Calculated properties

At the DFT-PBEsol level, a substitutional Au impurity at the Ni site (Au_Ni) (site 4 of 4) in Fe2 Mn1 Ni3 (P4/mmm, #123) (8.33% Au) shows a density of states within about 0.4 eV of the Fermi level of 1.040 states/eV per atom, a spin polarisation near the Fermi level of 4.15 %, a net spin moment of the cell of 35.03 μB and a largest spin moment on one atom of 2.610 μB.